Formula & Symmetry & Case & Functional & Remark & Result & experiment \\
\hline
silver chloride (100) surface & P4₂/mnm & 14.1 Å film & DFT (PBEsol) & - & electron affinity 4.97 eV & AgCl (Fm-3m): electron affinity 3 eV \\
Ca₂MnGe₂ & C2/m & - & PBEsol+DMFT & - & largest lasting moment of a d shell in the paramagnet 3.174 μB; largest instantaneous moment of a d shell 3.390 μB & - \\
Ga4Al4PAs7 & R3 & - & QSGW & - & calculated widest gap near the Fermi level 0.659 eV; calculated gap between filled and empty levels 0.659 eV & - \\
CoIn & P6/mmm & - & DFT (PBEsol) & - & density of states within about 0.4 eV of the Fermi level 1.098 states/eV per atom; spin polarisation near the Fermi level -59.54 %; largest spin moment on one atom 0.924 μB & - \\
Y₂Ga₃Al₃ (10-11) surface & R-3m & 10.4 Å film & MACE-MPA-0 (machine-learned potential) & - & surface energy 1.00 J/m² & - \\
V₈Ni (100) surface & I4/mmm & 17.4 Å film & r2SCAN meta-GGA & doubtful: the cells may be in different spin or electronic states, so their differences needn't come from the stated change & work function 3.88 eV & - \\
V₁₃Pd₃ & Amm2 & neutral point defect v_V (site 1 of 7), 32-atom cell, V-rich & vdW-DF3-opt1 & doubtful: it includes the strain energy of another functional's geometry & defect formation energy 2.73 eV & - \\
Mg₄NiCu (101) surface & P4/mcc & 6.0 Å film & DFT (PBEsol) & - & work function 3.77 eV & - \\
HfRhPtIn & - & (100) film, about 8 Å thick, with Pb for the outermost In & DFT (PBEsol) & - & mean distance to the nearest neighbour 2.754 Å; height between the outermost atoms 7.250 Å; distance from a replaced site to the nearest atom of the rest of the film 2.962 Å & - \\
Ba5RhAu2 & Pbam & neutral Ba vacancy (next to 2 Rh), 32-atom cell & DFT (PBEsol) & - & density of states within about 0.4 eV of the Fermi level 0.657 states/eV per atom & - \\
Rh₆CuAl₅ & C2/m & neutral point defect Cu_Rh (next to 6 Al and 2 Cu), 36-atom cell & DFT-LDA & - & density of states within about 0.4 eV of the Fermi level 0.234 states/eV per atom & - \\
La₂AgAl₇ & P4mm & neutral point defect V_Ag, 40-atom cell & rev-vdW-DF2 & - & density of states within about 0.4 eV of the Fermi level 0.384 states/eV per atom & - \\
SrCo₂Ga₂ & I4/mmm & neutral point defect V_Co, 25-atom cell & HSE03 & - & density of states within about 0.4 eV of the Fermi level 0.417 states/eV per atom & - \\
Ca₄GeTe₄Se & I4 & - & r2SCAN meta-GGA & - & hole mass (harmonic mean over directions) 0.722 m_e; energy of mixing from Ca4GeSe5 and Ca4GeTe5 in the I4 structure 10.98 meV/atom & - \\
SnGe (0001) surface & P6₃/mmc & 7.1 Å film, hydrogen-capped & TM & - & electron affinity 4.38 eV & - \\
LaPd₄P₂ & P4₂/mnm & neutral point defect P_Pd, 28-atom cell, from the pure elements & r2SCAN meta-GGA & - & defect formation energy 0.77 eV & - \\
Pd3In & Pmmn & (100) surface, 6.9 Å film & HSE06 hybrid DFT & doubtful: it includes the strain energy of another functional's geometry & surface energy 1.21 J/m² & - \\
ZrMoGe & Pnma & - & HSE12s & - & calculated band gap 0.00 eV & - \\
Mg₃Ni₈Sn & Cm & neutral point defect V_Mg (next to 4 Mg and 12 Ni), 36-atom cell, from the pure elements & HSE06 hybrid DFT & doubtful: it includes the strain energy of another functional's geometry & defect formation energy 2.14 eV & - \\
Cd₆Se₄TeS & C222 & - & DFT (PBEsol) & doubtful: it relaxed to a cell whose proportions differ from the given one's by over 8% & energy of formation -0.53 eV per atom & - \\
CdIn₂GeO₆ & R3 & - & HSE06 hybrid DFT & - & calculated widest gap near the Fermi level 2.659 eV; calculated gap between filled and empty levels 2.659 eV & - \\
K₂MnI₅ (100) surface & I4mm & 12.5 Å film & r2SCAN meta-GGA & - & electron affinity 5.67 eV & - \\
Mg₄NbSbAs₆ & Cm & - & LAK & - & median energy of the optical transitions 3.386 eV & - \\
ScInAlN₃ & P2/m & point defect Si_Al, 1 in 4 & r²SCAN+rVV10+SOC & - & calculated widest gap near the Fermi level 1.260 eV; calculated gap between filled and empty levels 0.000 eV & - \\